[DFT-PBEsol] Hf2TiS6, neutral missing S atom (VS) in a sheet, 36-atom cell (remark: doubtful: the moment doesn't fit the electron count, so bands are partly filled on this k-mesh): net magnetic moment of the simulation cell (spin only) = 0.520 Bohr magnetons, largest single-site spin moment (m_max) = 0.100 Bohr magnetons